First-principles data

compound & space group & case & theory & remark & result \\
\hline
Ga$_{4}$NP$_{2}$As & #156 & neutral Ga on the As site ($\mathrm{Ga_{As}}$), 32-atom cell & GGA-PBEsol & - & DOS within ~0.4 eV of E$_{F}$ 0.071 states/eV per atom \\
Hf$_{5}$Ru$_{4}$Co(101) surface & #123 & 9.4 Å film & GGA-PBEsol & - & surface energy per unit area 2.87 J m-2 \\
CaZnGa$_{3}$ & #107 & - & PET-MAD-S 1.6 (machine-learned potential) & - & elastic tensor component C$_{44}$ 34.45 GPa; polycrystalline Poisson's ratio ν (Hill average) 0.249; isotropic aggregate V$_{P}$ 4.382 km s⁻¹; v$_{t}$ (polycrystal) 2.535 km s⁻¹; Debye characteristic temperature from elastic data 312.9 K \\
RhAuCuZn & F-43m & - & r²SCAN & - & DOS within ~0.4 eV of E$_{F}$ 0.284 states/eV per atom \\
chalcopyrite magnesium silicon diphosphide & - & Zr substitutional on Mg ($\mathrm{Zr_{Mg}}$), 1 in 10 & r2SCAN+rVV10 & doubtful: it includes the strain energy of another functional's geometry & substitution energy 1.39 eV \\
MgCdHgTe$_{3}$ & #115 & neutral Mg on the Hg site ($\mathrm{Mg_{Hg}}$) (site 2 of 2), 24-atom cell & r²SCAN & - & calculated widest band gap in the vicinity of the Fermi level 1.309 eV; calculated energy gap between occupied and unoccupied states 1.309 eV \\
BaN$_{3}$Cl & #11 & C substitutional on N ($\mathrm{C_{N}}$) (3-fold site), 1 in 18 & GGA-PBEsol & doubtful: it relaxed to a cell whose proportions differ from the given one's by over 8% & total spin magnetic moment of the cell 1 μ_B; largest atomic spin magnetic moment 0.252 μ_B \\
Ge$_{2}$BiSb$_{3}$Te$_{8}$ & #8 & - & rev-vdW-DF2 & - & cell volume per atom 32.1 Å3/atom \\
Ti$_{4}$AlC$_{2}$S & #187 & neutral Ti vacancy defect ($\mathrm{Vac_{Ti}}$) (site 1 of 2), 32-atom cell, from the pure elements & rev-vdW-DF2 & doubtful: it includes the strain energy of another functional's geometry & formation energy 4.94 eV \\
Sr$_{2}$In$_{3}$ & #43 & - & PET-OMAD-S (machine-learned potential) & - & bulk modulus B 34 GPa \\
TiMnCu$_{4}$Ga$_{2}$ & #123 & Hf substitutional on Ti ($\mathrm{Hf_{Ti}}$), 1 in 4 & r²SCAN & - & substitution energy 0.09 eV \\
SrRuPF(100) surface & #129 & 14.0 Å film & GGA-PBEsol & - & surface energy per unit area 1.35 J m-2 \\